Simulation summary

According to HISS + one-dimensional multiphonon theory with HSE06 coupling, the carbon-carbon pair (C_Si–C_Si) in Si-I (net spin 1 μB at charge -1 and 0 μB at charge -2) (remark: the pair isn't bound at some charges; such values missed their lab check badly, and real capture can be far faster) has a direct multiphonon electron capture cross-section at room temperature, charge state -1 of 1.2e-16 cm².
According to HSE, Al on Zr's site next to F on O's site in HfZrO4 (Pc) (polar orthorhombic phase, Hf and Zr in alternate (001) planes, charge +1, spin 1/2, on the O site with 2 Hf and 1 Zr at a mean 2.11 Å, about C1 symmetry, nucleus: O with 2 Zr at 2.00 to 2.25 Å and 1 Hf at 2.13 Å, 2.78 Å from the atom with the most spin) (remark: a lower, rearranged state exists) has an isotropic hyperfine parameter a for ¹⁷O of -6.36 MHz, a ¹⁷O anisotropic HFCC A_aniso (A∥ = A_iso + 2A_aniso) of -5.59 MHz, an electric quadrupole interaction constant eQV_zz/h of O-17 of 1.54 MHz, an asymmetry parameter η of 0.44, a ∫(ρ↑ − ρ↓) dV over the atom's Voronoi cell of 0.031 electrons and a local s-channel spin population (PAW-sphere projection) of 0.001 electrons.
According to HSE, an O atom (bonded to 1 H at 0.98 Å, 1 Zn at 2.00 Å and 2 In at 2.11 to 2.50 Å; bonded to the added H; 6.6 Å into the amorphous In3GaZn2O8 from the other interface) at W on In's site with added H (charge +4; 7.1 Å into the amorphous In3GaZn2O8 from the interface) in a stack of amorphous In3GaZn2O8 with an amorphous Al2O3 overlayer (remark: one small model of the interface; includes a wider rearrangement of the stack) has a ground-state O partial charge from intrinsic atomic orbitals of -0.85 e.
According to HSE, silicon-site vanadium in 3C-SiC (3C polytype, charge -1, spin 1, about Td symmetry, nucleus: Si with 4 C at 1.88 to 1.89 Å, 4.35 Å from the atom with the most spin, mean of 6 alike) (remark: the isotropic part lacks core polarization) has a smallest-magnitude principal value of the ²⁹Si hyperfine tensor of -0.36 MHz, an intermediate-magnitude principal value of the ²⁹Si hyperfine tensor of -0.37 MHz and a largest-magnitude principal value of the ²⁹Si hyperfine tensor of -0.96 MHz.